Computed values

Within optB88-vdW//rev-vdW-DF2, the surface reaction CH3C(O)NCH* + O* ⟶ CH3C(O)NC* + OH* on the Ir(111) slab (remark: the same calculation in rev-vdW-DF2 missed its lab check) is found to have an E_act vs. separately adsorbed reactants of 1.38 eV.